Simulation summary

gaseous ScCl2I, name: dichloroiodoscandium; G0W0@ωB97X-D3(BJ)//ωB97X-D3(BJ) (remark: not checked against measurements); binding energy of occupied level 1 (counted from the highest, with levels of like energy grouped): 10.3 eV; binding energy of occupied level 2 (counted from the highest, with levels of like energy grouped): 11.2 eV; binding energy of occupied level 3 (counted from the highest, with levels of like energy grouped): 12.0 eV; binding energy of occupied level 4 (counted from the highest, with levels of like energy grouped): 12.4 eV; binding energy of occupied level 5 (counted from the highest, with levels of like energy grouped): 12.9 eV; binding energy of occupied level 6 (counted from the highest, with levels of like energy grouped): 13.3 eV